First-principles data

crystal & case & functional & remark & average Zr–ligand bond length [Å] & minimum bond length around Zr [Å] & effective co-ordination number of zirconium & maximum displacement d$_{max}$ of Zr from its ideal site [Å] & maximum displacement d$_{max}$ of O from its ideal site [Å] \\
\hline
perovskite BaZrO$_3$ supercell of 8 formula units with 1 Ba replaced by Bi and another 1 by Li & most stable of the configurations tested, unstressed P4mm structure & r²SCAN+rVV10 & not checked against measurements & 2.097 & 2.025 & 5.9 & 0.13 & 0.26 \\